Relaxed structures from a DFT study of the aqueous oxidation of the Si-H bond of Si(OH)3-H by H2O2 with NH3; 3 further explicit waters, its parts already together, multistep oxidation

They can include metastable forms and fragments. Learned potentials proposed many of the starting structures.

The reactants' complex (15 H, 1 N, 8 O and 1 Si atoms, singlet), relaxed in B3LYP-D4 in a continuum of water:
25
pbc="F F F"
O 0.021 2.724 0.338
Si -1.091 1.638 -0.218
O -0.997 1.586 -1.877
O -0.913 0.15 0.372
H -2.388 2.254 0.15
O -0.891 -1.129 -2.53
O -1.504 -1.72 -1.362
N -1.716 -0.725 2.708
O 1.628 -1.865 -2.018
O 2.61 1.81 0.311
O 1.576 -0.724 0.454
H 0.975 2.46 0.298
H -0.96 0.675 -2.249
H -1.314 -1.025 -0.647
H -1.353 -0.135 3.464
H 0.068 -1.403 -2.432
H -1.369 -1.681 2.84
H -1.393 -0.338 1.739
H -2.74 -0.736 2.762
H 1.702 -1.482 -1.107
H 2.297 -1.404 -2.546
H 3.048 1.91 -0.547
H 2.37 0.853 0.369
H 0.614 -0.424 0.483
H 1.718 -1.267 1.244

The products' complex (15 H, 1 N, 8 O and 1 Si atoms, singlet), relaxed in B3LYP-D4 in a continuum of water:
25
pbc="F F F"
O 0.769 -1.999 1.66
Si -0.162 -2.104 0.288
O -0.457 -3.719 0.075
O 0.551 -1.488 -0.992
H -0.343 -0.72 -2.073
O -1.64 -1.419 0.609
O -1.319 1.307 1.064
N 1.917 0.748 -0.519
O -0.487 2.147 -1.379
O -0.839 -0.142 -2.743
O 1.059 0.697 2.27
H 0.93 -1.084 1.986
H -0.892 -4.187 0.803
H -2.045 1.836 1.428
H 2.859 0.801 -0.914
H -1.623 -0.448 0.774
H 1.321 1.497 -0.908
H 1.442 -0.195 -0.741
H 1.951 0.859 0.506
H -1.09 1.715 0.189
H -0.832 2.931 -1.833
H -0.703 1.367 -1.962
H -1.75 -0.472 -2.742
H 0.173 1.035 1.992
H 1.213 1.038 3.163

An intermediate (15 H, 1 N, 8 O and 1 Si atoms, singlet), relaxed in B3LYP-D4 in a continuum of water:
25
pbc="F F F"
O 1.386 0.311 -2.212
Si 0.762 -0.084 -0.685
O 2.3 -0.498 0.057
O 0.55 1.242 0.334
H 0.307 -1.484 -0.451
O -1.455 1.405 -1.558
O -0.963 0.051 -1.317
N -0.836 -0.401 2.903
O -2.54 -0.806 0.702
O 1.7 -1.543 2.479
O -0.148 1.681 -3.949
H 2.353 0.308 -2.264
H 2.897 0.249 0.216
H -0.228 1.765 0.079
H -1.125 1.587 -2.475
H 0.088 -0.873 2.737
H -0.68 0.606 3.018
H -1.487 -0.558 2.093
H -1.259 -0.77 3.761
H -2.013 -0.488 -0.081
H -3.318 -0.229 0.736
H 1.979 -1.203 1.586
H 1.691 -2.508 2.391
H -0.478 1.098 -4.65
H 0.517 1.142 -3.451
